First-principles data

Calculations on a surface Al atom (bonded to 3 O, and to Br of the adsorbate; 0.4 Å above the adsorbate-free surface's top heavy atom; one of 3 alike) beside reacted SiBr4 (split into Br3Si (on Al and O) and Br (on Al)) on bare α-Al2O3 (0001) substrate (coverage 0.73 per nm²) with r2SCAN on r2SCAN+rVV10 geometries (remark: other products may be lower) yield an atoms-in-molecules (AIM) charge on Al in the ground state of 2.45 e and an Al Bader charge (core-hole state, incl. hole charge) of 2.80 e.